{"compound": "Sc3ZrSn2C2", "space_group": "P3m1", "method": "r2SCAN meta-GGA", "mean interband ε″ (800–2500 nm)": 22}
{"compound": "Sc2CuIn", "space_group": "P4/mmm", "method": "r2SCAN meta-GGA", "mean interband ε″ (800–2500 nm)": 16}
{"compound": "ScZn2Si2", "space_group": "C2/m", "method": "r2SCAN meta-GGA", "mean interband ε″ (800–2500 nm)": 26}
{"compound": "TaGeSi", "space_group": "P3212", "method": "r2SCAN meta-GGA", "mean interband ε″ (800–2500 nm)": 20}
{"compound": "Ti5Si", "space_group": "P-62m", "method": "r2SCAN meta-GGA", "mean interband ε″ (800–2500 nm)": 44}
{"compound": "Ta3Au2", "space_group": "I4/mmm", "method": "r2SCAN meta-GGA", "mean interband ε″ (800–2500 nm)": 27}
{"compound": "La4Ag3Sb8", "space_group": "I-42m", "method": "r2SCAN+rVV10", "mean interband ε″ (800–2500 nm)": 17}
{"compound": "La2NiP", "space_group": "Cmcm", "method": "r2SCAN+rVV10", "mean interband ε″ (800–2500 nm)": 21}
{"compound": "TiMn2Co5", "space_group": "I4/mmm", "method": "r2SCAN meta-GGA", "mean interband ε″ (800–2500 nm)": 37}
{"compound": "V4Mo3Ru", "space_group": "P4/mmm", "method": "r2SCAN meta-GGA", "mean interband ε″ (800–2500 nm)": 47}
{"compound": "Ni3Zn", "space_group": "Cmmm", "method": "r2SCAN meta-GGA", "mean interband ε″ (800–2500 nm)": 41}
{"compound": "Rh2TiGa", "space_group": "I4/mmm", "method": "r2SCAN meta-GGA", "mean interband ε″ (800–2500 nm)": 15}
{"compound": "Rh2CuSn2", "space_group": "Pmma", "method": "r2SCAN meta-GGA", "mean interband ε″ (800–2500 nm)": 25}
{"compound": "In3Ga", "space_group": "P4/mmm", "method": "r2SCAN meta-GGA", "mean interband ε″ (800–2500 nm)": 53}
{"compound": "Nb4InC2P", "space_group": "P-6m2", "method": "r2SCAN meta-GGA", "mean interband ε″ (800–2500 nm)": 26}
{"compound": "HfNb2Ga2", "space_group": "P4/mbm", "method": "r2SCAN meta-GGA", "mean interband ε″ (800–2500 nm)": 24}
{"compound": "HfTaSn", "space_group": "I4/mmm", "method": "r2SCAN meta-GGA", "mean interband ε″ (800–2500 nm)": 34}
{"compound": "Sc3Ru3GeSi2", "space_group": "P-62m", "method": "r2SCAN meta-GGA", "mean interband ε″ (800–2500 nm)": 21}
{"compound": "TiTaAl", "space_group": "Pnma", "method": "r2SCAN meta-GGA", "mean interband ε″ (800–2500 nm)": 39}
{"compound": "Ti5Sn3S", "space_group": "P63/mcm", "method": "r2SCAN meta-GGA", "mean interband ε″ (800–2500 nm)": 33}
{"compound": "Ru5GaGe4", "space_group": "P4/mmm", "method": "r2SCAN meta-GGA", "mean interband ε″ (800–2500 nm)": 16}
{"compound": "LaAu2AlGe", "space_group": "P4/nmm", "method": "r2SCAN meta-GGA", "mean interband ε″ (800–2500 nm)": 26}
{"compound": "WMnCoIr", "space_group": "Pmmm", "method": "r2SCAN meta-GGA", "mean interband ε″ (800–2500 nm)": 38}
{"compound": "Pd6AgSn", "space_group": "P4/mmm", "method": "r2SCAN meta-GGA", "mean interband ε″ (800–2500 nm)": 37}